Simulation summary

F6 Na1 Rb2 Tl1 (R-3); DD-r2SCANH; computed smallest valence-to-conduction band gap at the same k-point: 8.983 eV
Sr2YAgF8 (I4/mmm); DD-RSH-CAM; computed smallest valence-to-conduction band gap at the same k-point: 9.162 eV